Computed values

With r²SCAN, we obtain for hexagonal Ti4 Zn3 (P6/mmm, hexagonal) a mean Bader charge on titanium atoms of 0.67 e and a mean Bader charge on zinc atoms of -0.89 e.
Calculations on LiCuSnS3 (P21/m) with r²SCAN yield a m_e* (DOS) of 0.82 m₀, a conduction band effective density of states N_c at room temperature of 1.9e+19 cm⁻³, a splitting between the lowest and second-lowest conduction bands of 0.56 eV, a m_h of 1.5 m₀, a m*_DOS,h of 4.9 m₀ and a valence-band effective DOS at room temperature of 2.7e+20 cm⁻³.